Calculated properties

Compound & Case & Theory & Remark & Imaginary frequency ν‡ with the rest of the glass network frozen [1/cm] & Internuclear distance r between the attacked silicon and the leaving carbon [Å] & Distance of the molecule's oxygen atom from the attacked silicon atom [Å] & Distance between the O of the molecule and the transferred H [Å] & Distance between the leaving-group carbon and the transferring hydrogen [Å] \\
\hline
hydrogenated amorphous silicon carbonitride (SiCN:H) with 21% H (modelled as Si46N32C26H28) & reaction Si-C + H2O → Si-OH + H-C of one molecule with one Si-C bond, at one 1.91 Å bond picked for a low product, with the attacked Si bonded to 2 N and 2 C, and the leaving C to 1 H and 3 Si at angles of 84°, 114° and 122° to the bond, at the transition state & r²SCAN+rVV10 & the glass is a bond-switching model & 674 & 2.38 & 1.91 & 1.08 & 1.55 \\